A tin–vacancy defect pair (SnGa–VGa) in zinc-blende GaAs (charge 0, spin 1, about Cs symmetry, nucleus: As with 3 Ga at 2.44 to 2.46 Å, 3.71 Å from the atom with the most spin, mean of 2 alike) was studied in r²SCAN on HSE06 geometries (remark: probably depends on the cell's size; the isotropic part lacks core polarization; in a test radical the isotropic part was over 25% off the all-electron value), where its isotropic ⁷⁵As hyperfine coupling a equals 177 MHz and its axial ⁷⁵As hyperfine coupling b (A∥ = a + 2b) equals 46.7 MHz.

Within a mean-field microkinetic model on RPBE//rev-vdW-DF2 (worse than guessing on published processes), thermal ALD of Ni2Al3 on Al-terminated Ni2Al3(10-11) from Ni(EtCp)2, then Al(N(CH3)2)3, then H2 (doses: 10 Pa for 2 s then 100 Pa for 10 s then 100 Pa for 10 s, with 5 s purges) (remark: this model missed its lab check; the model has no sink for the precursor's carbon, so any that stays limits growth; saturation is unsure, as dense layers rebuild the surface; no growth of Ni2Al3, with solid AlN favoured; that may be false, as this functional puts deposition too far uphill) is found to have a net Al growth per cycle (100 °C) of 0.00 atoms/nm² and a net Ni growth per cycle (100 °C) of 0.00 atoms/nm².

An indium–selenium defect pair (InSi–SeSi) in diamond cubic Si (Fd-3m) (ground-state structure at each charge state q) was studied in DFT-HSE06, where its transition level above the valence band top at a hydrostatic volume change of -1.5% (+1/0) equals 0.920 eV, its transition level above the valence band top at a hydrostatic volume change of +1.5% (+1/0) equals 0.934 eV, its transition level above the valence band top at -2% biaxial strain in the (001) plane in the most favourable orientation (+1/0) equals 0.788 eV, its transition level above the valence band top at +2% biaxial strain in the (001) plane in the most favourable orientation (+1/0) equals 0.734 eV, its transition level above the valence band top at -1% strain under uniaxial stress along [110] in the most favourable orientation (+1/0) equals 0.834 eV and its transition level above the valence band top at +1% strain under uniaxial stress along [110] in the most favourable orientation (+1/0) equals 0.866 eV.

The reaction N-H* + SiH2Me2 → N-SiHMe2* + H2 (first ligand exchange) on β-Si₃N₄(0001) surface with 6.0 NH₂/nm² and 6.0 NH/nm² (A_cell = 1.50 nm²) was studied in r²SCAN+rVV10, where its length of the new Si-N bond in the product equals 1.72 Å.

Within r²SCAN molecular dynamics, one impact of a neutral 25 eV Ar atom on WSe₂ in the monolayer limit (normal impact, line of incidence missing the top Se by 1.12 Å and the W 1.7 Å below the top by 1.16 Å, substrate at 0 K, z measured downward from the highest host atom, z < 0 above) (remark: one trajectory, not a mean) is found to have a kinetic energy of the slab (at 459.4 fs) of 7.73 eV.

The band of the O-H stretch of hydrogen-bonded OH bonded to two Al (the higher in wavenumber of 2 such; one mode per cell) at the reacting site before the step O-SiMe3* + TiCl4 → O-TiCl3* + SiMe3Cl (earlier: SiMe3(NMe2) binds at O-H and loses NMe2 as HNMe2) on hydroxylated α-Al2O3(0001), with 15.3 bridging OH per nm² (1.4 nm² cell) was studied in rev-vdW-DF2 (remark: such values missed their lab check in r2SCAN+rVV10), where its harmonic wavenumber equals 3725 cm-1.

Within DFT-r2SCAN, a Ga atom (bonded to 4 O; 3.15 Å from the defect) at interstitial H (charge -1; as a hydroxyl; nearest metals Zn at 2.5 Å, Ga at 2.7 Å, Zn at 2.7 Å, In at 2.9 Å and In at 2.9 Å) in amorphous In-Ga-Zn oxide (In:Ga:Zn = 2:1:3) (remark: not checked against measurements; a learned potential made the glass; it may ionize in a larger cell; metals trap two of the electrons, and in HSE06 such forms are almost never as stable as charge +1; includes a lasting rearrangement of the glass; without the cell's charged background, about 0.2 eV higher per unit of positive charge; with the core hole its sign may differ) is found to have an initial-state Ga 1s binding-energy shift (relative to its element's mean in the defect-free film) of -0.23 eV and an initial-state Ga 1s binding-energy shift (relative to the same atom without the defect) of -0.40 eV.

Within ωB97M-V/SMD//B3LYP-D4, the third transition state in the aqueous cleavage of the Si-O bond of Si(OH)3-OC2H5 (a cluster model of deposited SiO2) by water (helped by H3PO4) (3 further explicit waters, etchant at 1 mol/L, associative path; at this point: Si-O breaks) is found to have a Si-O Wiberg bond order (bond to the leaving group) of 0.22, an intrinsic atomic orbital charge on the central Si of 1.90 e and an intrinsic atomic orbital charge on the leaving O of -0.58 e.

Arsenic incorporated on the oxygen sublattice (AsO) in monoclinic ZrO₂ (P2₁/c) (at the O site with 3 Zr neighbors (average distance 2.09 Å), spin moment 0 μB in the +7 charge state and 1 μB in the +6 charge state) was studied in DFT-HSE06 (remark: it has rearranged away from the named sites; one charge is never the lowest (negative U); an unsure charge correction), where its mass-weighted displacement ΔQ between the charge states (+7/+6) equals 5.67 amu^½ Å and its largest displacement of an atom between the charge states (+7/+6) equals 0.61 Å.

Within rev-vdW-DF2, the band of the C-O stretch of CO bonded to Al (mixed with the C-O stretch of CO bonded to Mo; one mode per cell) at the reacting site after the step Mo(CO)6 → Mo(CO)5* + CO* on Al(111) (clean) (1.1 nm² per periodic cell) (remark: the product may have lower forms) is found to have a mean length of the stretching bonds of 1.153 Å.

Within rev-vdW-DF2, the reaction Ir(CH2CHCH2)(CO)3* + O* → Ir(CH2CHCH)(CO)3* + OH* on Ir(211) precovered with 7.7 O per nm² (1.82 nm² cell) (remark: this method missed its lab check on clean surfaces' barriers; only an estimate, as no saddle converged; the clean surface's cell may differ in width) is found to have an energy of the transition state less that on the clean surface, both relative to the gas of 2.16 eV.

the gas-phase dissociation SiF3(hmds) → SiF2(hmds) + F (hmds: bis(trimethylsilyl)amido) was studied in PBE0-D3(BJ)//ωB97X-D3(BJ) (remark: not checked against measurements), where its bond dissociation energy at 0 K equals 6.77 eV.

Within CCSD(T)//ωB97X-D3(BJ), the gas-phase dissociative ionization e⁻ + BCl(NMe2)2 → B(NMe2)2 + Cl⁺ + 2 e⁻ (remark: not checked against measurements) is found to have a thermochemical threshold energy at 0 K of 18.11 eV.

Within DFT-r2SCAN, an O atom (bonded to 4 In; 3.87 Å from the defect) at an O vacancy (charge 0; the missing O was bonded to 2 In, 1 Ga and 1 Zn; nearest metals Zn at 1.4 Å, In at 1.8 Å, In at 2.3 Å, Ga at 2.7 Å and Ga at 3.8 Å) in a-In–Ga–Zn–O with cation ratio In:Ga:Zn = 2:3:1 (remark: not checked against measurements; a learned potential made the glass; with the core hole its sign may differ) is found to have an initial-state O 1s binding-energy shift (relative to its element's mean in the defect-free film) of -0.05 eV and an initial-state O 1s binding-energy shift (relative to the same atom without the defect) of -0.27 eV.

Cd-substituted 3C-SiC (F-43m) at a doping level of 3.0×10²¹ atoms/cm³ (6.25% of Si lattice positions) (periodically repeated neutral dopants, lattice constants fixed at the undoped r2SCAN values, no SOC) was studied in DFT-r2SCAN (remark: not checked against measurements; its carriers are neither clearly free nor bound; the valence band edge is ill-defined), where its shift on doping of the lowest level into which the valence band edge splits (majority spin) equals -0.605 eV, its spectral weight of the lowest level into which the valence band edge splits (majority spin) equals 36 %, its shift on doping of the second-lowest level into which the valence band edge splits (majority spin) equals 0.276 eV and its spectral weight of the second-lowest level into which the valence band edge splits (majority spin) equals 53 %.

Within DFT-r2SCAN, one excess Ga atom in Ni1 Si1 (Pnma) (occupying a Ni site after displacing its Ni atom) is found to have a Bader charge of Ga of 0.39 e, a magnetic moment of Ga of 0 μB, a relaxation volume of 20.7 Å³, a shortest Ga-Ni distance of 2.38 Å and a shortest Ga-Si distance of 2.44 Å.